Q: What does mBEEF give for Ti₆MoWFe₄ (space group #139)?
A: The electronic DOS in a window of about ±0.4 eV centered on the Fermi energy is 0.619 states/eV per atom.

Q: What does GGA-PBEsol give for Heusler ScCu₂Ga?
A: The electronic DOS in a window of about ±0.4 eV centered on the Fermi energy is 0.350 states/eV per atom.

Task: estimate the HSE06 hybrid DFT result for Sr₄MoVO₈ (space group #65).
Answer: electronic DOS in a window of about ±0.4 eV centered on the Fermi energy 0.021 states/eV per atom, spin polarization ratio near the Fermi energy 73.73 % and highest spin moment of any atom 1.468 Bohr magnetons

Task: estimate the r2SCAN meta-GGA result for Ti substituting for Nb in Nb6MoRu (space group Pm-3) (1 in 24).
Answer: electronic DOS in a window of about ±0.4 eV centered on the Fermi energy 0.966 states/eV per atom

Task: estimate the GGA-PBEsol result for Se substituting for As (site 1 of 2) in Y4As3Sb (space group Cmmm) (1 in 12).
Answer: electronic DOS in a window of about ±0.4 eV centered on the Fermi energy 0.153 states/eV per atom

Task: estimate the GGA-PBEsol result for P_Ge (site 3 of 6) in SnSi₃CGe₃ (space group #6) (1 out of 12).
Answer: electronic DOS in a window of about ±0.4 eV centered on the Fermi energy 0.130 states/eV per atom

Task: estimate the HISS result for a neutral C interstitial in Cu7BiO12 (space group Im-3) (40-atom cell).
Answer: electronic DOS in a window of about ±0.4 eV centered on the Fermi energy 0.170 states/eV per atom

Q: What does HSE06 hybrid DFT give for Ru substituting for Fe in D019 Fe3Ge (space group P63/mmc) (1 in 18) (remark: doubtful: the cells may differ in a second way, such as a distortion that only some of them made, so their differences needn't come from the stated change)?
A: The electronic DOS in a window of about ±0.4 eV centered on the Fermi energy is 0.348 states/eV per atom, the spin polarization ratio near the Fermi energy is -25.48 %, the net spin magnetic moment per cell is 50.06 Bohr magnetons and the highest spin moment of any atom is 3.120 Bohr magnetons.

Q: What does r2SCAN+D3(BJ) give for Vac_Na[0] in anti-ReO3-type trisodium nitride (cell size N_atoms = 32)?
A: The electronic DOS in a window of about ±0.4 eV centered on the Fermi energy is 0.777 states/eV per atom.

Task: estimate the HSE06 hybrid DFT result for Sc₅Si₂Bi (space group #69).
Answer: electronic DOS in a window of about ±0.4 eV centered on the Fermi energy 0.820 states/eV per atom

Task: estimate the r2SCAN meta-GGA result for Au_Cu in SrNiCuSi (space group #187) (1 out of 8).
Answer: electronic DOS in a window of about ±0.4 eV centered on the Fermi energy 0.461 states/eV per atom

Task: estimate the r2SCAN+SOC result for Ag_Mg in Mg₂Ni₃As (space group #194) (1 out of 12).
Answer: electronic DOS in a window of about ±0.4 eV centered on the Fermi energy 0.501 states/eV per atom